Computed values

r2SCAN+DMFT on the frontier bands at 600 K, paramagnetic run on Ba3Ru2O9 [R-3c], bands: r2scan, kelvin: 600 finished: paramagnetic gap from DMFT on the frontier bands = 1.9 eV, paramagnetic-state persistent on-site moment (one Cartesian component) from dynamical mean-field theory on the frontier bands = 2 μ_B